Computed values

Task: estimate the HSE06 result for YAgTe2 in P3m1, trigonal.
Answer: magnetic moment per atom 0.00 Bohr magnetons per atom

Q: What does r2SCAN give for BaSiO3 in P6_3/mmc, hexagonal?
A: The mass density is 5.49 g/cm^3, the ΔE vs. competing phases is 191 meV per atom and the cohesive energy is 6.10 eV atom⁻¹.
Measurements on BaSiO3 (orthorhombic, P212121) find a density of 4.399 g/cm³ (298 K).